r2SCAN+rVV10 predicts that the etch step (*Si)SiH3 → *SiH + SiH2(g) (SiH2 leaving; once the site has reacted with 2 H2) on hydrogen-passivated Si(100)-2×1 surface with one hydrogen atom on each dimer atom (computational cell spanning 1.18 nm² in the surface plane) (remark: may include the relief of strain in an etched pit) has a zero-point correction to the reaction energy (to the separated products) of -0.17 eV.